Calculated properties

r2SCAN+rVV10 gives the (11-20) surface of K4ZnSb2 (R-3m) (11.9 Å film) a surface energy of 0.33 J/m².
LDA+SOC gives the (100) surface of intermetallic MnPt2Cu6 (C2/m) (5.3 Å thick film) (remark: not the ground state; doubtful: it includes the strain energy of another functional's geometry) a surface energy of 2.10 J/m².
rev-vdW-DF2 gives the (101) surface of intermetallic ZrW4Mo5 (P4/mmm) (9.3 Å thick film) (remark: doubtful: it includes the strain energy of another functional's geometry) a surface energy of 3.58 J/m².
vdW-DF3-opt2 predicts that the (010) surface of strontium palladium nickel arsenide (Sr2PdNiAs4) (Amm2) (11.1 Å thick film) (remark: doubtful: it includes the strain energy of another functional's geometry) has a surface energy of 1.00 J/m².
DFT (r2SCAN) gives the (100) surface of In2Sn5 (Immm) (5.0 Å film) (remark: doubtful: it includes the strain energy of another functional's geometry) a surface energy of 0.31 J/m².
PBEsol+D3 gives the (110) surface of Ge3Se4 (C2/m) (14.3 Å film) (remark: doubtful: it includes the strain energy of another functional's geometry) a surface energy of 0.47 J/m².
DFT (PBEsol) predicts that the (100) surface of nickel niobium oxide (NiNbO4) (I41md) (9.8 Å thick film) has a surface energy of 0.69 J/m².
r2SCAN+SOC predicts that the (11-20) surface of strontium yttrium platinum phosphide (SrYPt2P2) (P-3m1) (8.2 Å thick film) (remark: doubtful: it includes the strain energy of another functional's geometry) has a surface energy of 1.33 J/m².
hybrid DFT (HSE06) gives the (100) surface of calcium aluminum silicide (Ca3Al2Si2) (Immm) (10.2 Å thick film) (remark: doubtful: it includes the strain energy of another functional's geometry) a surface energy of 1.22 J/m².
DFT (PBEsol) predicts that the (311) surface of intermetallic Mn3Pt (Pm-3m) (4.3 Å thick film) (remark: doubtful) has a surface energy of 2.53 J/m².
r2SCAN+rVV10 gives the (100) surface of barium iridium oxide (Ba2IrO3) (Immm) (7.7 Å thick film) a surface energy of 1.39 J/m².
hybrid DFT (HSE06) predicts that the (11-20) surface of yttrium scandium aluminum nitride (YScAl2N4) (R3m) (7.8 Å thick film) has a surface energy of 2.22 J/m².